r²SCAN gives Mg11Zn4CrS16 (I4/mmm) a B_0 of 83 GPa.
r²SCAN predicts that Sn₂CuNi (P3̄m1, no. 164) has a B_0 of 107 GPa.
r2SCAN+rVV10 predicts that SnBaSb₂ (I4/mcm, no. 140) has an enthalpy of formation of -0.67 eV atom⁻¹.
r2SCAN+rVV10 predicts that neptunium(III) telluride (Np₂Te₃) (Pnma, no. 62) has a net magnetization of 0.00 Bohr magnetons per atom.